Simulation summary

crystal  space group  system  theory  remark  result
loss of H⁺ from [Co(C$_{6}$H$_{6}$O$_{7}$)(H$_{2}$O)$_{3}$]⁺ to give [Co(C$_{6}$H$_{5}$O$_{7}$)(H$_{2}$O)$_{3}$] in water  -  ligand, in any protonation state: citrate  LC-ωPBE-D3(BJ)/SMD//B3LYP-D4 with no outer waters and a literature proton hydration energy  the same calculation in ωB97M-V/SMD missed its lab check; the method's mean absolute error on like measurements is 4.1 log units; a species may have a lower form  pKa at 25 °C -3.4
amorphous 2:2:1 indium-gallium-zinc oxide  -  H atom (of a hydroxyl; nearest O at 0.970 and 2.17 Å; its O has In at 2.17 Å (which has 5 O), In at 2.28 Å (6 O)) at interstitial H (charge -1; as a hydroxyl; nearest metals In at 2.6 Å, Ga at 2.7 Å, In at 2.8 Å, Ga at 2.8 Å and In at 2.8 Å)  HSE06 on r²SCAN geometries  such values missed their lab check, which had only other elements; a learned potential made the glass; metals trap two of the electrons, and in HSE06 such forms are almost never as stable as charge +1; includes a lasting rearrangement of the glass  quadrupole coupling C_Q of ²H 0.287 MHz; field-gradient asymmetry η 0.06
amorphous In-Zn mixed oxide with a molar In-to-Zn ratio of 2:1  -  In atom (with a share of the trapped electrons; neighbours O at 2.10, 2.12, 2.15 and 2.16 Å; nearest metal In at 2.80 Å; 2.28 Å from the defect) at an O vacancy (charge 0; the missing O was bonded to 3 In; nearest metals In at 1.7 Å, In at 2.3 Å, In at 2.5 Å, In at 3.0 Å and In at 3.2 Å)  r²SCAN ΔSCF  not checked against measurements; a learned potential made the glass; the structure isn't a minimum in HSE06  core-level In 3d binding-energy shift (relative to its element's mean in the defect-free film) -0.11 eV
2H-AlN  -  complex formed by boron substituting for aluminum and boron substituting for aluminum, charge -1, spin 1/2, about C1 symmetry, nucleus: N with 1 B at 1.58 Å and 3 Al at 1.91 to 1.92 Å, 1.58 Å from the atom with the most spin  HSE06  this charge is never the stable one  isotropic ¹⁴N hyperfine coupling a 13.3 MHz; axial ¹⁴N hyperfine coupling b (A∥ = a + 2b) 2.03 MHz; quadrupole coupling eQVzz/h of ¹⁴N 1.40 MHz; field-gradient asymmetry η 0.11; net spin on the atom (in its Voronoi cell) 0.046 electrons; net s spin on the atom (in its PAW sphere) 0.004 electrons
4H-SiC  P63mc  Be on C's site, 4H polytype, charge -1, spin 1/2, on the quasi-cubic site of C, about Cs symmetry  DD-PBE0 on HSE06 geometries  -  net spin on all the Be atoms 0.31 electrons; net spin on all the C atoms 0.32 electrons; net spin on all the Si atoms 0.38 electrons
wurtzite GaN  P6$_{3}$mc  complex formed by indium substituting for gallium and a vacancy on the gallium sublattice, charge -1, spin 1, about Cs symmetry, nucleus: Ga with 4 N at 1.85 to 1.98 Å, 3.3 Å from the atom with the most spin, mean of 2 alike  PBEsol on HSE06 geometries  -  quadrupole coupling eQVzz/h of ⁶⁹Ga -23.3 MHz; net spin on the atom (in its Voronoi cell) 0.001 electrons
cubic Y$_{2}$O$_{3}$  -  complex formed by zirconium substituting for yttrium and zirconium substituting for yttrium, charge -1, spin 1/2, on the Y site with 6 O at a mean 2.28 Å and the Y site with 6 O at a mean 2.28 Å, about C1 symmetry, nucleus: O with 4 Y at 2.24 to 2.34 Å, 4.05 Å from the atom with the most spin  r²SCAN on HSE06 geometries  in a test radical the isotropic part was over 25% off the all-electron value  isotropic ¹⁷O hyperfine coupling a -11.6 MHz; axial ¹⁷O hyperfine coupling b (A∥ = a + 2b) -2.69 MHz
the aqueous cleavage of the Si-H bond of SiH(CH3)2-H (a cluster model of hydrogen-rich SiC or SiCO) by OH⁻  -  3 further explicit waters, etchant at 1 mol/L, associative path  r²SCAN-D4/SMD//B3LYP-D4  this method missed its lab check  Gibbs energy of the reactant complex relative to the separated reactants (25 °C) 26.8 kJ/mol; Gibbs energy of the first transition state relative to the separated reactants (Si-O forms, 25 °C) 70.0 kJ/mol; Gibbs energy of the first intermediate relative to the separated reactants (adduct, 25 °C) 65.6 kJ/mol; Gibbs energy of the second transition state relative to the separated reactants (Si-H breaks, 25 °C) 72.4 kJ/mol; Gibbs energy of the second intermediate relative to the separated reactants (with the bond broken and a new group on the center, 25 °C) 29.1 kJ/mol; Gibbs energy of the product complex relative to the separated reactants (25 °C) -71.9 kJ/mol
amorphous In-Zn oxide (In:Zn = 5:1)  -  In atom (with a share of the trapped electrons; neighbours O at 2.07, 2.15, 2.23 and 2.28 Å; nearest metal In at 2.83 Å; 3.31 Å from the defect) at interstitial H (charge -1; as a hydroxyl; nearest metals In at 2.6 Å, In at 3.0 Å, In at 3.0 Å, In at 3.3 Å and In at 3.3 Å)  HSE06 ΔSCF on r²SCAN geometries  not checked against measurements; a learned potential made the glass; the structure isn't a minimum in HSE06; it may ionize in a larger cell; metals trap two of the electrons, and in HSE06 such forms are almost never as stable as charge +1; includes a lasting rearrangement of the glass; without the cell's charged background, about 0.2 eV higher per unit of positive charge  core-level In 3d binding-energy shift (relative to its element's mean in the defect-free film) -0.31 eV
ordered Mg$_{0.25}$Zn$_{0.75}$Se  P$\bar{4}$3m  zirconium substituting for zinc, chemically ordered alloy  HSE06  -  emission width at 300 K (hole capture at charge +1) 0.34 eV
reaction Ni(acac)2* → Ni(CH3C(O)CHC(CH2)O)(acac)* + H* on Ni/Si-terminated NiSi(111) precovered with 7.8 Ni per nm²  -  1.54 nm² cell, acac: acetylacetonate  harmonic transition-state theory on RPBE//rev-vdW-DF2  may be too fast, as any rise to the separated fragments isn't counted  log10 of the forward rate constant in s⁻¹ (200 °C) 1.0; log10 of the forward rate constant in s⁻¹ (300 °C) 3.0; log10 of the forward rate constant in s⁻¹ (400 °C) 4.4; log10 of the reaction probability per collision from the gas (300 °C) -15.0
β-Si$_{3}$N$_{4}$(0001) covered with NH$_{2}$ (6.0 nm⁻²) and NH (6.0 nm⁻²)  -  band of the Si-N stretch of NH2 bonded to Si (3 modes per cell) at the reacting site before the step N-H* + Ru(EtCp)(dmpd) → N-Ru(EtCp)* + Hdmpd (dmpd = 2,4-dimethylpentadienyl), slab model with a cell area of 1.5 nm²  r²SCAN+rVV10  -  mean length of the stretching bonds 1.728 Å; Cartesian force constant between the bond's two atoms (along the bond) 20.2 eV/Å²